At the scalar-relativistic ωB97M-V level, a neutral Sn atom interacting with a neutral Pt atom in vacuum (lowest electronic state found, relative to the separated-atom limit) (remark: not checked against measurements; lacks spin-orbit coupling, which matters here) shows an interaction energy (1.1 Å apart) of 200.9 eV, an interaction energy (1.2 Å apart) of 129.8 eV, an interaction energy (1.3 Å apart) of 84.03 eV, an interaction energy (1.4 Å apart) of 53.33 eV, an interaction energy (1.5 Å apart) of 32.67 eV and an interaction energy (1.6 Å apart) of 19.07 eV. According to HSE06 on r2SCAN geometries, an O atom (bonded to 2 In and 2 Zn; 3.47 Å from the defect) at an O vacancy holding one H (charge +1; as H on metal; the missing O was bonded to 2 Ga and 1 Zn; nearest metals Ga at 1.9 Å, Zn at 1.9 Å, Ga at 2.4 Å, Ga at 2.4 Å and Ga at 3.4 Å) in amorphous In-Ga-Zn oxide (In:Ga:Zn = 2:1:1) (remark: such values missed their lab check; a learned potential made the glass; the sign means little, as η is near 1) has a quadrupole coupling C_Q of ¹⁷O of 1.29 MHz. According to ωB97X-D3(BJ), gaseous Mg(OH)2 (name: dihydroxomagnesium) has a zero-point energy of 0.638 eV, a lowest harmonic wavenumber of 57 cm-1 and a highest harmonic wavenumber of 4084 cm-1. According to transition-state theory with Eckart tunneling on r2SCAN-D4//ωB97X-D3(BJ), the gas-phase silylation AlH(CH3)2 + Si2H6 → AlH(SiH3)(CH3) + SiH3CH3 (remark: not checked against measurements) has a log10 of the rate constant in cm³ molecule⁻¹ s⁻¹ (100 °C, high-pressure limit) of -31.4, a log10 of the rate constant in cm³ molecule⁻¹ s⁻¹ (200 °C, high-pressure limit) of -27.9, a log10 of the rate constant in cm³ molecule⁻¹ s⁻¹ (300 °C, high-pressure limit) of -25.7 and a log10 of the rate constant in cm³ molecule⁻¹ s⁻¹ (400 °C, high-pressure limit) of -24.0. According to r2SCAN ΔSCF on r2SCAN+rVV10 geometries, an O atom (in CO; bonded to C) of reacted RuCpEt(CO)2 (split into C8H10ORu (on Ru) and CO (on Ru)) on bare Ru(0001) (coverage 0.99 per nm²) (remark: not checked against measurements; other products may be lower) has a core-level O 1s binding-energy shift (relative to O bonded to C in gaseous RuCpEt(CO)2, after adding the adsorbate-free surface's work function) of -3.53 eV, an initial-state part of the O 1s shift (relative to O bonded to C in gaseous RuCpEt(CO)2, after adding the adsorbate-free surface's work function) of -0.30 eV and a final-state (screening) part of the O 1s shift (relative to O bonded to C in gaseous RuCpEt(CO)2, after adding the adsorbate-free surface's work function) of -3.23 eV. At the r²SCAN level, a Ga atom (neighbours O at 1.83, 1.83 and 1.88 Å; nearest metal Ga at 2.64 Å; 4.57 Å from the defect) with the most spin in its sphere at an O vacancy holding one H (charge 0; as H on metal; the missing O was bonded to 1 In and 2 Ga; nearest metals Ga at 1.6 Å, In at 2.1 Å, Ga at 2.4 Å, In at 3.5 Å and Zn at 3.5 Å) in amorphous InGaZnO4 of low density (5.53 g/cm³) (remark: a learned potential made the glass; this form is never the stable one in HSE06) shows a net s spin on the atom (in its PAW sphere) of 0.069 electrons, a net p spin on the atom (in its PAW sphere) of 0.091 electrons and a net d spin on the atom (in its PAW sphere) of 0.010 electrons. According to r²SCAN, tin substituting for gallium together with added hydrogen near the amorphous Al₂O₃/amorphous InGaZnO₄ interface (2.5 Å into the a-InGaZnO₄ from interface 1) (remark: one site in one model; one charge is only metastable; the glass itself may hold the carrier; includes a wider rearrangement of the stack; the same calculation in HSE06 missed its lab check) has a transition level above valence band of amorphous InGaZnO4 (+2/0) of 2.37 eV. According to r2SCAN-D4/SMD//B3LYP-D4, B–O bond cleavage in B(OH)₂-OB(OH)₂ (a cluster model of B₂O₃) by OH⁻ in aqueous solution (associative alternative to the lowest reaction path identified, at 1 M etchant with 3 more explicit waters) (remark: this method missed its lab check) has a Gibbs energy barrier at 25 °C (largest rise from the reactants or any minimum reached first) of 45.1 kJ/mol. According to r2SCAN+rVV10, the band of the O-H stretch of hydrogen-bonded OH bonded to two Al (2 modes per cell) at the reacting site before the step O-H* + Hf(MeCp)2Me(OMe) → O-Hf(MeCp)2(OMe)* + CH4 on hydroxylated α-Al2O3(0001), with 15.3 bridging OH per nm² (1.4 nm² cell) (remark: such values missed their lab check in r2SCAN+rVV10) has a harmonic wavenumber (intensity-weighted mean) of 3583 cm-1 and a harmonic wavenumber with D in place of H of 2608 cm-1. According to transition-state theory on rev-vdW-DF2 with r2SCAN+rVV10's prefactor, a single Ni adatom on monolayer MoS2 under 1.5% of biaxial tension (remark: the same calculation in r2SCAN+rVV10 missed its lab check on barriers) has a rate per path of hopping in the easiest direction (25 °C) of 0.24 s⁻¹, a rate per path of hopping in the easiest direction (100 °C) of 110 s⁻¹, a rate per path of hopping in the easiest direction (250 °C) of 130000 s⁻¹ and a rate per path of hopping in the easiest direction (400 °C) of 6.3e+06 s⁻¹. According to B3LYP-D4/C-PCM, the intermediate in the aqueous cleavage of the Si-Si bond of Si(SiH3)2F-SiH3 (a cluster model of silicon) by water (3 further explicit waters, in pure water, associative path; at this point: adduct) has a Si-Si distance (bond to the leaving group) of 2.352 Å, a Si-O distance (new bond) of 1.894 Å and an angle between the new bond and the bond to the leaving group of 91 degrees. At the r²SCAN level, an Ag interstitial defect (Agᵢ) in monoclinic HfO₂ (#14) (N↑ − N↓ equivalent to 0 μB at q = +1 and 1 μB at q = 0) (remark: one charge is never the lowest (negative U); such energies were too low in their lab check) shows a vertical photoionization energy (electron release from charge 0) of 1.44 eV. According to r2SCAN-D4//ωB97X-D3(BJ), gaseous Mn(EtCp)2 (name: bis(ethylcyclopentadienyl)manganese) (remark: not checked against measurements; the double hybrid and the other functionals disagree; a ground state's spin is unsure) has an adiabatic electron affinity of 0.75 eV. According to harmonic transition-state theory on r2SCAN+rVV10//rev-vdW-DF2, the decomposition of chemisorbed or physisorbed AlHF to surface-bound AlH and F on Al/Ni-terminated NiAl(110) (remark: the same calculation in rev-vdW-DF2 missed its lab check on barriers) has a log10 of the forward rate constant in s⁻¹ (200 °C) of 2.3, a log10 of the forward rate constant in s⁻¹ (300 °C) of 4.1, a log10 of the forward rate constant in s⁻¹ (400 °C) of 5.4 and a log10 of the backward rate constant in s⁻¹ (300 °C, per site at unit coverages) of 12.4. At the rev-vdW-DF2 level, free-standing 2H-MoSe₂ monolayer with Y at the Mo site (remark: a lower bound, as the guest's own compounds aren't counted; not checked against measurements) shows a formation energy when neutral (Mo-rich, with Y from hcp Y) of 0.42 eV and a formation energy when neutral (Se-rich, with Y from hcp Y) of -1.43 eV. According to r2SCAN+rVV10, the reaction GeH4(g) → GeH3* + H* (dissociative adsorption) at the two atoms of one dimer (bare Si and bare Si) on clean Si₀.₂₅Ge₀.₇₅(001) 2x1 (surface supercell of 2.51 nm²) (remark: this method missed its lab check on barriers; one random arrangement of the alloy) has an activation barrier (from the adsorbed state) of 0.32 eV, a transition-state energy (relative to the separated reactants) of -0.06 eV and a reverse barrier of 2.29 eV. At the r2SCAN ΔSCF on r2SCAN+rVV10 geometries level, a surface O atom (bonded to 2 Si; 2.2 Å below the surface's top heavy atom; one of 14 alike) of bare α-quartz SiO2(0001), closed by siloxane bridges (remark: its lab check passed, but had no case like this) shows a core-level O 1s binding energy (from the vacuum level, calibrated to one measured line) of 538.23 eV. At the B3LYP-D4/C-PCM level, the second transition state in the aqueous cleavage of the Si-N bond of SiF3-NH2 (a cluster model of silicon nitride) by HF (3 further explicit waters, etchant at 1 mol/L, associative path; at this point: H transfer) shows a Si-N distance (bond to the leaving group) of 1.766 Å and a magnitude of the imaginary frequency of 400 cm-1. According to r2SCAN+rVV10, Al-doped polar orthorhombic Hf₀.₅Zr₀.₅O₂ (Pca2₁) with Al on 6.25% of cation sites and charge-compensating vacancies on 1.56% of O sites ((001) layer, -3% biaxial strain, one quasi-random Hf₁₅Zr₁₅Al₂O₆₃ structure, lowest polarization-inversion path found with no constraint on the path, 32 formula units) has a volume per cation site (at the transition state) of 31.90 Å³ and a calculated band gap (at the transition state) of 4.02 eV. At the LAK on r2SCAN geometries level, a Zn atom (bonded to 4 O; 3.59 Å from the defect) at an O vacancy holding two H (charge +2; as one H on metal and a hydroxyl; the missing O was bonded to 1 Ga and 3 Zn; nearest metals Ga at 1.9 Å, Zn at 1.9 Å, Zn at 2.1 Å, Zn at 2.8 Å and Zn at 3.3 Å) in a-GaZnO (Ga:Zn = 1:2) (remark: such values missed their lab check; a learned potential made the glass) shows a quadrupole coupling C_Q of ⁶⁷Zn of 28.1 MHz. According to harmonic transition-state theory on r2SCAN+rVV10//rev-vdW-DF2, the reaction Ir(EtCp)(cod)* → Ir(cod)* + (EtCp)* on Al/Ir-terminated IrAl(110) (cod: 1,5-cyclooctadiene) (remark: the same calculation in rev-vdW-DF2 missed its lab check on barriers; the saddle is mainly another motion than the bond's breaking) has a log10 of the forward rate constant in s⁻¹ (200 °C) of 1.6, a log10 of the forward rate constant in s⁻¹ (300 °C) of 3.5, a log10 of the forward rate constant in s⁻¹ (400 °C) of 4.9, a log10 of the backward rate constant in s⁻¹ (300 °C, per site at unit coverages) of -16.2 and a log10 of the reaction probability per collision from the gas (300 °C) of -4.5. According to r2SCAN+rVV10, a vdW bilayer of In₂S₃ with α-In₂Se₃-type layers stacked AcBbA BcCaB and their four-coordinate sides in contact (stacking notation starts at the bottom, capitals mark anions) (remark: not checked against measurements; a layer's own planes slip at some shifts, so it may keep its form only by symmetry) has a valence band maximum relative to the vacuum above (at 0.25 of the way from Γ to M) of -7.390 eV, a share of the valence band maximum on layer 1 from the bottom of 100 %, a share of the valence band maximum on layer 2 from the bottom of 0.00 %, a conduction band minimum relative to the vacuum above (at Γ) of -6.005 eV, a share of the conduction band minimum on layer 1 from the bottom of 47 % and a share of the conduction band minimum on layer 2 from the bottom of 53 %. At the rev-vdW-DF2 level, Al(CH3)3 adsorbed on Al-terminated θ-CuAl2(001) precovered with 1.6 dmap per nm² (1.83 nm² cell, dmap: 1-dimethylamino-2-propoxide) (remark: this method missed its lab check on clean surfaces) shows an adsorption energy (negative if bound) of -0.90 eV. According to r2SCAN+rVV10, wurtzite-type GaN with calcium substituted on 25% and germanium on 25% of the cation sites (fully relaxed, single Ga₂₄Ca₁₂Ge₁₂N₄₈ SQS, single domain) has a clamped-ion piezoelectric constant e33 of -0.71 C/m², an internal-strain part of the piezoelectric constant e33 of 1.83 C/m² and a clamped-ion elastic constant C33 of 359 GPa.